DFT results

Rh6Mn6ScLaP8 (space group P-6m2, hexagonal) was studied in PET-OMat-S (machine-learned potential), where its bulk modulus equals 131 GPa. ordered CoNiGe1.5Si2.5 (space group Cm, monoclinic) was studied in PET-OMat-S (machine-learned potential), where its bulk modulus equals 144 GPa. AuPdTi (space group I4mm, tetragonal) was studied in PET-OMAD-S (machine-learned potential), where its bulk modulus equals 171 GPa. Within PET-MAD-S 1.6 (machine-learned potential), PtPd3Lu4Si4 (space group C2, monoclinic) is found to have a bulk modulus of 113 GPa. ZrTiTe3 (space group P21/m) was studied in PBEsol, where its bulk modulus equals 53 GPa. Within rVV10, Au3Te6Br2Cl (space group P1, triclinic) is found to have a bulk modulus of 35 GPa. Within PBEsol, SrCu2SiS4 (space group I-42m) is found to have a bulk modulus of 66 GPa. Within PBEsol, WMo4Si3 (space group I4/mcm) is found to have a bulk modulus of 262 GPa. Rh8ZrSb2 (space group Immm, orthorhombic) was studied in PBEsol, where its bulk modulus equals 203 GPa. Within PET-MAD-S 1.6 (machine-learned potential), CsRbAu2S4 (space group P4/m) is found to have a bulk modulus of 28 GPa. Within PET-OMat-S (machine-learned potential), Ni3Ti3Ge2Si (space group P-62m, hexagonal) is found to have a bulk modulus of 158 GPa. PtPdIr2Ca4N4 (space group Fmmm, orthorhombic) was studied in PET-OMat-S (machine-learned potential), where its bulk modulus equals 107 GPa. Within PBEsol, ordered ZnS0.25Se0.5Te0.25 (space group Amm2, orthorhombic) is found to have a bulk modulus of 63 GPa. CaPtGa2 (space group Cmcm) was studied in PBEsol, where its bulk modulus equals 73 GPa. MnLiNaI4 (space group I-4, tetragonal) was studied in PBEsol, where its bulk modulus equals 6 GPa. PdNi2PtGe2Si2 (space group I4mm, tetragonal) was studied in PET-OMat-S (machine-learned potential), where its bulk modulus equals 144 GPa. CuRh3Sc4 (space group P4/mmm, tetragonal) was studied in PBEsol, where its bulk modulus equals 134 GPa. Within PBEsol, GaYSe2 (space group R-3m, rhombohedral) is found to have a bulk modulus of 43 GPa. ordered Sn0.5Si0.5O2 (space group P63mc, hexagonal) was studied in rigid-ion Morse (force field), where its bulk modulus equals 98 GPa. Within PBEsol, OsW3S4 (space group P-1, triclinic) is found to have a bulk modulus of 182 GPa. CoPTe (space group P21/c) was studied in PET-OMat-S (machine-learned potential), where its bulk modulus equals 115 GPa. Na2AlGaP2H2 (space group Cm) was studied in PET-MAD-S 1.6+D3(BJ) (machine-learned potential), where its bulk modulus equals 43 GPa. Al2Pt3Ca (space group P6/mmm, hexagonal) was studied in PET-OMat-S (machine-learned potential), where its bulk modulus equals 129 GPa. ordered AlTe0.75S0.25 (space group Pm-3m, cubic) was studied in PBEsol, where its bulk modulus equals 63 GPa.